| Crystal | Space group | Method | Remark | Bulk over shear modulus | Longitudinal sound speed [km/s] | Transverse sound speed [km/s] | Mean sound speed [km/s] | Debye temperature [K] | Minimum lattice thermal conductivity [W/(m K)] |
|---|---|---|---|---|---|---|---|---|---|
| Al3AgFe2 | P4/mmm | r2SCAN | metallic, and in good metals electrons carry most of the heat | 1.66 | 5.83 | 3.37 | 3.74 | 468 | 1.2 |